Simulation summary

CN3Ti4 (space group Cmmm) was studied in r²SCAN, where its heat of formation equals -1.77 eV/atom.
Within PET-OMAD-S+D3(BJ) (machine-learned potential), AlAs2In4Sb3 (space group R3m) is found to have a heat of formation of -0.02 eV/atom.
Nb6Co16Ge7 (space group Fm-3m) was studied in PBE, where its heat of formation equals -0.30 eV/atom.
Within revPBE, AgMg4As3 (space group P-6m2) is found to have a heat of formation of -0.21 eV/atom.
Within PBE, Co3NdSi2 (space group Imma) is found to have a heat of formation of -0.65 eV/atom.
Au2Ge (space group Fd-3m) was studied in rev-vdW-DF2 (remark: doubtful: it includes the strain energy of another functional's geometry), where its heat of formation equals 0.23 eV/atom.
Within rSCAN, Au3Cu (space group Pm-3m) (remark: doubtful: it includes the strain energy of another functional's geometry) is found to have a heat of formation of 0.00 eV/atom. In the lab, Au3Cu (phase not stated) shows a formation enthalpy of -16.1 kJ/mol (298 K).
Within PBEsol, BaGe (space group Cmcm) is found to have a heat of formation of -0.63 eV/atom.
Ru3Ga (space group Fm-3m) was studied in PET-OMat-S (machine-learned potential), where its heat of formation equals 0.14 eV/atom.
Within MACE-MPA-0 (machine-learned potential), AgCo (space group R-3m) is found to have a heat of formation of 0.44 eV/atom.
Within r²SCAN, TiNb3WC5 (space group R3m) (remark: doubtful: it includes the strain energy of another functional's geometry) is found to have a heat of formation of -0.60 eV/atom.
NiAs-type MoN was studied in PBE (remark: doubtful: it includes the strain energy of another functional's geometry), where its heat of formation equals -0.42 eV/atom. In the lab, MoN (phase not stated) shows a formation enthalpy of -0.369 eV/atom.
MgCdZnO3 (space group Cm) was studied in PBEsol, where its heat of formation equals -1.70 eV/atom.
VRhCd2 (space group Fm-3m) was studied in r²SCAN (remark: doubtful: it includes the strain energy of another functional's geometry), where its heat of formation equals 0.28 eV/atom.
Co3GePtSi3 (space group R3) was studied in PBE, where its heat of formation equals -0.40 eV/atom.
HfSSe (space group P2/m) was studied in PET-OMat-S (machine-learned potential) (remark: doubtful: it includes the strain energy of another functional's geometry), where its heat of formation equals -1.46 eV/atom.